Calculated properties

When one HCl molecule in amorphous SiO$_2$ (low density) (at one cell's bottleneck, in a ring of 9 Si and 9 O atoms, centred 2.44 Å from the nearest atom of the undisturbed glass, closest contact H to O 1.67 Å) is calculated with rev-vdW-DF2 on r2SCAN+rVV10 geometries (remark: not checked against measurements; the glass is a bond-switching model; the top is approximate, as no saddle converged), the permeation energy barrier ΔE$_{perm}$ (top of the easiest pathway through the glass, with the free gas as zero) is 0.01 eV and the migration barrier from the lowest-energy site to the highest saddle point on the most favorable path through the glass is 0.38 eV.
We ran rev-vdW-DF2 on r2SCAN+rVV10 geometries on one H2 molecule in Al$_2$SiO$_5$ in non-crystalline form (at one cell's bottleneck, in a ring of 5 Al, 1 Si and 6 O atoms, centred 1.75 Å from the nearest atom of the undisturbed glass, closest contact H to O 1.90 Å) (remark: not checked against measurements; a learned potential made the glass) and found that its permeation energy barrier ΔE$_{perm}$ (top of the easiest pathway through the glass, with the free gas as zero) is 1.26 eV.
When one HF molecule in OSG (SiCOH) with two methyl groups per three Si atoms (modeled as Si$_{27}$C$_{18}$O$_{45}$H$_{54}$) (at one cell's bottleneck, centred 2.43 Å from the nearest atom of the undisturbed glass, closest contact H to H 2.20 Å) is calculated with PBE0-D3(BJ) on r2SCAN+rVV10 geometries (remark: not checked against measurements; the glass is a bond-switching model; a lower path may be missing), the permeation energy barrier ΔE$_{perm}$ (top of the easiest pathway through the glass, with the free gas as zero) is -0.17 eV and the migration barrier from the lowest-energy site to the highest saddle point on the most favorable path through the glass is 0.34 eV.
We ran r2SCAN on r2SCAN+rVV10 geometries on one H2 molecule in HfSiO$_4$ in non-crystalline form (at one cell's bottleneck, in a ring of 2 Hf, 4 Si and 6 O atoms, centred 1.89 Å from the nearest atom of the undisturbed glass, closest contact H to O 2.26 Å) (remark: not checked against measurements; a learned potential made the glass) and found that its permeation energy barrier ΔE$_{perm}$ (top of the easiest pathway through the glass, with the free gas as zero) is 0.82 eV and its migration barrier from the lowest-energy site to the highest saddle point on the most favorable path through the glass is 0.80 eV.
When one He atom in P-doped amorphous SiO2 (PSG) with eight Si atoms for every P atom (simulation cell Si$_{32}$P$_4$O$_{74}$) (at one cell's bottleneck, in a ring of 6 Si and 6 O atoms, centred 2.11 Å from the nearest atom of the undisturbed glass, closest contact He to O 2.29 Å) is calculated with r2SCAN on r2SCAN+rVV10 geometries (remark: not checked against measurements; the glass is a bond-switching model), the permeation energy barrier ΔE$_{perm}$ (top of the easiest pathway through the glass, with the free gas as zero) is 0.32 eV and the migration barrier from the lowest-energy site to the highest saddle point on the most favorable path through the glass is 0.33 eV.
When one Cl2 molecule in amorphous SiOC (9 at.% C, no H, modeled as Si$_{42}$C$_{10}$O$_{64}$) (at one cell's bottleneck, in a ring of 10 Si, 1 C and 9 O atoms, centred 2.39 Å from the nearest atom of the undisturbed glass, closest contact Cl to O 2.62 Å) is calculated with r2SCAN on r2SCAN+rVV10 geometries (remark: not checked against measurements; the glass is a bond-switching model; for the intact gas, which may also react with the glass), the permeation energy barrier ΔE$_{perm}$ (top of the easiest pathway through the glass, with the free gas as zero) is 1.40 eV and the migration barrier from the lowest-energy site to the highest saddle point on the most favorable path through the glass is 1.63 eV.
When one triplet O2 molecule in methyl-terminated OSG (SiCOH) with Me/Si = 1.0 (Si$_{22}$C$_{22}$O$_{33}$H$_{66}$ cell) (at one cell's bottleneck, centred 1.5 Å from the nearest atom of the undisturbed glass, closest contact O to H 2.47 Å) is calculated with rev-vdW-DF2 on r2SCAN+rVV10 geometries (remark: not checked against measurements; the glass is a bond-switching model; the search can miss sites where the gas takes an electron or reacts; the gas only turns or shifts at the saddle; the top is approximate, as no saddle converged), the permeation energy barrier ΔE$_{perm}$ (top of the easiest pathway through the glass, with the free gas as zero) is 0.17 eV and the migration barrier from the lowest-energy site to the highest saddle point on the most favorable path through the glass is 0.38 eV.
When one H2 molecule in Si$_3$N$_4$ in non-crystalline form (at one cell's bottleneck, centred 1.76 Å from the nearest atom of the undisturbed glass, closest contact H to N 1.89 Å) is calculated with PBE0-D3(BJ) on r2SCAN+rVV10 geometries (remark: not checked against measurements; a learned potential made the glass; for the intact gas, which may also react with the glass; the gas reacts beyond the saddle), the permeation energy barrier ΔE$_{perm}$ (top of the easiest pathway through the glass, with the free gas as zero) is 2.52 eV and the migration barrier from the lowest-energy site to the highest saddle point on the most favorable path through the glass is 2.58 eV.
When one He atom in hydrogenated amorphous silicon carbon nitride (SiCN:H) with 39 at.% H (model composition Si$_{36}$N$_{22}$C$_{28}$H$_{54}$) (at one cell's bottleneck, centred 1.96 Å from the nearest atom of the undisturbed glass, closest contact He to H 2.09 Å) is calculated with PBE0-D3(BJ) on r2SCAN+rVV10 geometries (remark: not checked against measurements; the glass is a bond-switching model), the permeation energy barrier ΔE$_{perm}$ (top of the easiest pathway through the glass, with the free gas as zero) is 0.07 eV and the migration barrier from the lowest-energy site to the highest saddle point on the most favorable path through the glass is 0.10 eV.
When one NH3 molecule in amorphous Si$_{40}$C$_{44}$H$_{60}$ (SiC:H, [H] = 42 at.%) (at one cell's bottleneck, in a ring of 9 Si and 9 C atoms, centred 1.17 Å from the nearest atom of the undisturbed glass, closest contact H to H 1.51 Å) is calculated with r2SCAN on r2SCAN+rVV10 geometries (remark: not checked against measurements; the glass is a bond-switching model; a lower path may be missing), the permeation energy barrier ΔE$_{perm}$ (top of the easiest pathway through the glass, with the free gas as zero) is 1.95 eV and the migration barrier from the lowest-energy site to the highest saddle point on the most favorable path through the glass is 1.93 eV.
When one NO molecule in non-crystalline SiOCN with 11 atom % H (represented by Si$_{40}$O$_{40}$N$_{18}$C$_{10}$H$_{14}$) (at one cell's bottleneck, in a ring of 8 Si, 1 C, 2 N and 5 O atoms, centred 2.2 Å from the nearest atom of the undisturbed glass, closest contact O to H 2.24 Å) is calculated with rev-vdW-DF2 on r2SCAN+rVV10 geometries (remark: not checked against measurements; the glass is a bond-switching model; the search can miss sites where the gas takes an electron or reacts; the top is approximate, as no saddle converged), the permeation energy barrier ΔE$_{perm}$ (top of the easiest pathway through the glass, with the free gas as zero) is 0.12 eV and the migration barrier from the lowest-energy site to the highest saddle point on the most favorable path through the glass is 0.43 eV.
When one N2 molecule in fluorosilicate glass (SiOF) with 7% F (modelled as Si36F8O68) (at one cell's bottleneck, in a ring of 7 Si and 7 O atoms, centred 2.2 Å from the nearest atom of the undisturbed glass, closest contact N to O 2.55 Å) is calculated with PBE0-D3(BJ) on r2SCAN+rVV10 geometries (remark: not checked against measurements; the glass is a bond-switching model), the permeation energy barrier ΔE$_{perm}$ (top of the easiest pathway through the glass, with the free gas as zero) is 0.79 eV and the migration barrier from the lowest-energy site to the highest saddle point on the most favorable path through the glass is 1.07 eV.
We ran PBE0-D3(BJ) on r2SCAN+rVV10 geometries on one He atom in organosilicate glass (SiCOH) with CH3/Si = 1/3 (Si$_{30}$C$_{10}$O$_{55}$H$_{30}$ model) (at one cell's bottleneck, in a ring of 9 Si and 9 O atoms, centred 2.13 Å from the nearest atom of the undisturbed glass, closest contact He to H 2.21 Å) (remark: not checked against measurements; the glass is a bond-switching model; the top is approximate, as no saddle converged) and found that its permeation energy barrier ΔE$_{perm}$ (top of the easiest pathway through the glass, with the free gas as zero) is 0.06 eV and its migration barrier from the lowest-energy site to the highest saddle point on the most favorable path through the glass is 0.11 eV.
We ran PBE0-D3(BJ) on r2SCAN+rVV10 geometries on one H2 molecule in Si$_2$N$_2$O in non-crystalline form (at one cell's bottleneck, in a ring of 7 Si, 5 N and 2 O atoms, centred 1.96 Å from the nearest atom of the undisturbed glass, closest contact H to O 1.99 Å) (remark: not checked against measurements; a learned potential made the glass) and found that its permeation energy barrier ΔE$_{perm}$ (top of the easiest pathway through the glass, with the free gas as zero) is 1.06 eV and its migration barrier from the lowest-energy site to the highest saddle point on the most favorable path through the glass is 1.08 eV.
When one Ar atom in hydrogenated amorphous carbon (a-C:H, 36 at.% H, C$_{96}$H$_{54}$ cell) (at one cell's bottleneck, centred 1.6 Å from the nearest atom of the undisturbed glass, closest contact Ar to H 2.04 Å) is calculated with rev-vdW-DF2 on r2SCAN+rVV10 geometries (remark: not checked against measurements; the glass is a bond-switching model), the permeation energy barrier ΔE$_{perm}$ (top of the easiest pathway through the glass, with the free gas as zero) is 2.41 eV and the migration barrier from the lowest-energy site to the highest saddle point on the most favorable path through the glass is 2.37 eV.
When one HCl molecule in BPSG dielectric containing three boron and two phosphorus atoms per 14 silicon atoms (represented by Si$_{28}$B$_6$P$_4$O$_{75}$) (at one cell's bottleneck, in a ring of 5 Si, 1 B, 1 P and 7 O atoms, centred 2.22 Å from the nearest atom of the undisturbed glass, closest contact H to O 2.19 Å) is calculated with r2SCAN+rVV10 (remark: not checked against measurements; the glass is a bond-switching model; for the intact gas, which may also react with the glass), the permeation energy barrier ΔE$_{perm}$ (top of the easiest pathway through the glass, with the free gas as zero) is 0.93 eV, the migration barrier from the lowest-energy site to the highest saddle point on the most favorable path through the glass is 1.47 eV and the zero-point contribution to the permeation barrier is 0.07 eV.
When one HF molecule in non-crystalline SiBCN with 8 atom % H (represented by Si$_{28}$B$_{24}$N$_{54}$C$_8$H$_{10}$) (at one cell's bottleneck, in a ring of 5 Si, 4 B, 1 C and 8 N atoms, centred 1.73 Å from the nearest atom of the undisturbed glass, closest contact F to H 1.79 Å) is calculated with r2SCAN+rVV10 (remark: not checked against measurements; the glass is a bond-switching model; for the intact gas, which may also react with the glass), the permeation energy barrier ΔE$_{perm}$ (top of the easiest pathway through the glass, with the free gas as zero) is -0.20 eV, the migration barrier from the lowest-energy site to the highest saddle point on the most favorable path through the glass is 0.71 eV and the zero-point contribution to the permeation barrier is 0.05 eV.
We ran rev-vdW-DF2 on r2SCAN+rVV10 geometries on one Ne atom in amorphous SiO$_2$ with one OH group per six Si atoms (Si$_{36}$O$_{75}$H$_6$ model) (at one cell's bottleneck, in a ring of 12 Si and 12 O atoms, centred 2.45 Å from the nearest atom of the undisturbed glass, closest contact Ne to O 2.58 Å) (remark: not checked against measurements; the glass is a bond-switching model) and found that its permeation energy barrier ΔE$_{perm}$ (top of the easiest pathway through the glass, with the free gas as zero) is 0.15 eV and its migration barrier from the lowest-energy site to the highest saddle point on the most favorable path through the glass is 0.27 eV.
We ran PBE0-D3(BJ) on r2SCAN+rVV10 geometries on one Ne atom in TiO$_2$ in non-crystalline form (at one cell's bottleneck, in a ring of 5 Ti and 5 O atoms, centred 1.64 Å from the nearest atom of the undisturbed glass, closest contact Ne to O 2.23 Å) (remark: not checked against measurements; a learned potential made the glass) and found that its permeation energy barrier ΔE$_{perm}$ (top of the easiest pathway through the glass, with the free gas as zero) is 1.73 eV and its migration barrier from the lowest-energy site to the highest saddle point on the most favorable path through the glass is 1.65 eV.
We ran r2SCAN on r2SCAN+rVV10 geometries on one H2 molecule in TiSi$_2$O$_6$ in non-crystalline form (at one cell's bottleneck, in a ring of 3 Ti, 4 Si and 7 O atoms, centred 2.22 Å from the nearest atom of the undisturbed glass, closest contact H to O 2.05 Å) (remark: not checked against measurements; a learned potential made the glass) and found that its permeation energy barrier ΔE$_{perm}$ (top of the easiest pathway through the glass, with the free gas as zero) is 0.44 eV and its migration barrier from the lowest-energy site to the highest saddle point on the most favorable path through the glass is 0.53 eV.
When one H2O molecule in organosilicate glass (SiCOH) with CH2 as a quarter of its bridges (modelled as Si32C16O48H32) (at one cell's bottleneck, in a ring of 9 Si, 1 C and 8 O atoms, centred 2.16 Å from the nearest atom of the undisturbed glass, closest contact H to O 1.68 Å) is calculated with PBE0-D3(BJ) on r2SCAN+rVV10 geometries (remark: not checked against measurements; the glass is a bond-switching model), the permeation energy barrier ΔE$_{perm}$ (top of the easiest pathway through the glass, with the free gas as zero) is 0.39 eV and the migration barrier from the lowest-energy site to the highest saddle point on the most favorable path through the glass is 0.88 eV.
We ran PBE0-D3(BJ) on r2SCAN+rVV10 geometries on one He atom in Zr$_2$Al$_2$O$_7$ in non-crystalline form (at one cell's bottleneck, in a ring of 3 Al, 1 Zr and 4 O atoms, centred 1.66 Å from the nearest atom of the undisturbed glass, closest contact He to O 1.97 Å) (remark: not checked against measurements; a learned potential made the glass) and found that its permeation energy barrier ΔE$_{perm}$ (top of the easiest pathway through the glass, with the free gas as zero) is 1.92 eV and its migration barrier from the lowest-energy site to the highest saddle point on the most favorable path through the glass is 1.75 eV.
We ran rev-vdW-DF2 on r2SCAN+rVV10 geometries on one Ar atom in Nb$_2$O$_5$ in non-crystalline form (remark: not checked against measurements; a learned potential made the glass; in some cells the top is approximate, as no saddle converged) and found that its overall permeation barrier along the optimal minimum-energy path (MEP) through the glass, referenced to the isolated gas species (5-cell median) is 2.30 eV and its median diffusion barrier over 5 cells (highest point on the lowest-barrier path through the glass, relative to the lowest-energy site) is 2.19 eV.
We ran rev-vdW-DF2 on r2SCAN+rVV10 geometries on one NH3 molecule in Si$_4$O$_5$N$_2$ in non-crystalline form (at one cell's bottleneck, in a ring of 8 Si, 4 N and 4 O atoms, centred 1.95 Å from the nearest atom of the undisturbed glass, closest contact H to O 2.32 Å) (remark: not checked against measurements; a learned potential made the glass) and found that its permeation energy barrier ΔE$_{perm}$ (top of the easiest pathway through the glass, with the free gas as zero) is 0.66 eV and its migration barrier from the lowest-energy site to the highest saddle point on the most favorable path through the glass is 2.49 eV.